Compound, Symmetry, Case, Method, Remark, E_form [eV atom⁻¹]
Ca₆S₅, "C2/m, no. 12", -, PET-OMAD-S (machine-learned potential), -, -2.0
CdHgP₄, "F222, no. 22", -, PET-OMAD-S (machine-learned potential), -, 0.0
Sc2GaS, P63/mmc, -, HSE06, doubtful: it includes the strain energy of another functional's geometry, -1.3
chalcopyrite MgSiAs₂, -, -, PBEsol+D3(BJ), doubtful: it includes the strain energy of another functional's geometry, -0.2
TiNbMoRu₄Ag, "P4mm, no. 99", 2/2 superlattice, r2SCAN, -, -0.1
La₂Y₂GePTe₂, "Cmm2, no. 35", 2/2 superlattice, PBEsol, -, -1.3
YPt₂Pb, "P6₃/mmc, no. 194", -, PBEsol, -, -0.8
Y2SnGe, C2/m, 4 + 4 superlattice, r2SCAN, -, -0.9
AgCu₂, "Cmcm, no. 63", -, PBEsol, -, 0.1
MgZnC₃, "P2/m, no. 10", 1/1 superlattice, PBEsol, -, 0.4
BaSrSe₄Te₂, "P2₁, no. 4", 2/2 superlattice, r2SCAN, -, -1.2
BaAg₂ZnSi, "Imm2, no. 44", -, HSE06, -, -0.1
NiAuSn₄, "P4/mmm, no. 123", -, r2SCAN, -, -0.1
Mg₄CoCu₃, "P4/mmm, no. 123", -, r2SCAN, -, 0.0
Ta3Au, P4/mmm, -, HSE06, doubtful: it includes the strain energy of another functional's geometry, 0.0
Ti₆AlSn, "P3̄m1, no. 164", 2/2 superlattice, WC, doubtful: it includes the strain energy of another functional's geometry, -0.3